We ran mBJ on Au2CdSiS2Se2 (space group C2, no. 5) and found that its calculated E_g is 1.34 eV. We ran rev-vdW-DF2 on MnAsS4 (space group C2/m, no. 12) (magnetic ordering: 120° spiral) and found that its calculated E_g is 0.00 eV.